Computed values

[HSE06 hybrid DFT] KMgBr3 (Cmcm, orthorhombic): calculated E_g = 4.9 eV
[r2SCAN meta-GGA] YHfONTe (P-3m1, trigonal): G-modulus = 71 GPa, Young's modulus of elasticity = 178 GPa